With DFT-PBEsol, we obtain for Mn at the Si position (Mn_Si) in chalcopyrite zinc silicon phosphide [I-42d, no. 122] (substitution level 1/10) a substitution energy E_sub of 1.66 eV.
Calculations on Zr at the Ta position (Zr_Ta) in Mg2TaN3 [C2/m, no. 12] (substitution level 1/6) with optB86b-vdW (remark: doubtful: it includes the strain energy of another functional's geometry) yield a substitution energy E_sub of 0.55 eV.
With DFT-PBEsol, we obtain for N at the O position (N_O) (14-fold site) in Ba3GaO5 [I4/mcm, no. 140] (substitution level 1/20) a substitution energy E_sub of 4.86 eV.
Calculations on Al at the Mg position (Al_Mg) in MgZrCo4 [F-43m, no. 216] (substitution level 1/4) with DFT-r2SCAN yield a substitution energy E_sub of -0.76 eV.
With vdW-DF-C09, we obtain for Cl at the O position (Cl_O) in BaZnOS (barium zinc oxysulfide) [P3m1, no. 156] (substitution level 1/9) (remark: doubtful: it includes the strain energy of another functional's geometry) a substitution energy E_sub of 2.74 eV.
With DFT-PBEsol, we obtain for Mn at the Sc position (Mn_Sc) (site 1 of 2) in Sc2TiO5 [Cmc2_1, no. 36] (substitution level 1/12) a substitution energy E_sub of 5.33 eV.
With DFT-HSE06, we obtain for Ge at the S position (Ge_S) (site 3 of 3) in enargite-type Cu3SbS4 (substitution level 1/16) (remark: doubtful: it includes the strain energy of another functional's geometry) a substitution energy E_sub of 2.31 eV.
Calculations on Cd at the Ge position (Cd_Ge) in MgGeP2 (magnesium germanium phosphide) [I-42d, no. 122] (substitution level 1/8) with DFT-HSE06 (remark: doubtful: it includes the strain energy of another functional's geometry) yield a substitution energy E_sub of 2.60 eV.